Calculated properties

We ran DFT-PBE on MoWN2 (#25) ((010) plane strained biaxially by +2%, remaining dimensions unchanged) and found that its average DOS within approximately ±0.2 eV of the Fermi level is 0.567 states/eV per atom, its mean Fermi velocity ⟨vF⟩ is 5.028 10⁵ m/s, its strain energy Es is 19.02 meV atom⁻¹ and its direction-averaged in-plane stress σip (positive for tension) is 14.30 GPa.
When Tl3SbCl6 (#225) (at 6 GPa) is calculated with HSEsol, the computed band gap Eg is 0.3 eV.
We ran DFT (LDA) on a 2D slab of germanium and found that its mean 2D Young's modulus is 52.92 N/m.
When BaSnTi2O6 (P4/mmm) is calculated with DFT-r2SCAN (remark: doubtful), the hole effective mass (harmonic mean over directions) is 1.509 m_e.
When InGa5N6 (Cm) (-1% biaxial strain in the (001) plane) is calculated with DFT-PBEsol, the longest N–neighbour distance in the first coordination sphere is 2.111 Å and the strain perpendicular to the (001) plane is 0.817 %.
When ScAlP2 (P3m1) is calculated with MS2, the hole effective mass (harmonic mean over directions) is 1.911 m_e.
When zirconium mononitride (#139) (at 10 GPa) is calculated with DFT-r2SCAN, the average DOS within approximately ±0.4 eV of the Fermi level is 0.293 states/eV per atom.
We ran DFT-PBE on BiPb (#123) ((110) plane strained biaxially by -3%, remaining dimensions unchanged) and found that its average DOS within approximately ±0.2 eV of the Fermi level is 0.514 states/eV per atom, its mean Fermi velocity ⟨vF⟩ is 11.26 10⁵ m/s and its direction-averaged in-plane stress σip (positive for tension) is -3.277 GPa.